## a-InGaZnO4 model prepared by cooling at 3 K/ps, O atom (bonded to 1 In and 2 Ga; 3.58 Å from the defect) at an O vacancy (charge 0; the missing O was bonded to 1 In and 2 Ga; nearest metals Ga at 1.7 Å, In at 1.9 Å, Ga at 2.4 Å, In at 3.3 Å and Ga at 3.4 Å)
r²SCAN results
remark: such values missed their lab check; a learned potential made the glass
¹⁷O quadrupolar coupling constant C_Q: 4.44 MHz
quadrupolar asymmetry: 0.12